Computed values

Compound & Symmetry & Case & Theory & Remark & Result \\
\hline
monoclinic InGaZnO$_4$ & P2/m, #10 & $\mathrm{Se_{O}}$, Ga and Zn ordered in rows, charge +1, spin 1/2, on the O site with 2 Ga and 2 Zn at a mean 2.03 Å, about Cs symmetry, nucleus: In with 6 O at 2.13 to 2.25 Å, 4.65 Å from the atom with the most spin, mean of 2 alike & DD-PBE0 on HSE06 geometries & this charge is never the stable one & indium-115 quadrupole coupling constant eQV_zz/h 205 MHz; N↑ − N↓ in the atom's Voronoi cell 0.000 electrons \\
(101)-oriented α-cristobalite SiO$_2$ with a single-silanol surface concentration of 4.9 × 10¹⁴ cm⁻² & - & N atom (in a molecule with no bond to the surface; bonded to 2 C; accepting an H bond from O) of intact adsorbed pyridine, coverage 0.61 per nm² & HSE06 ΔSCF on r2SCAN+rVV10 geometries & its lab check passed, but had no case like this & N 1s BE (vs. E$_{vac}$ of the adsorbate-free surface, one-point calibration to experiment) 405.09 eV \\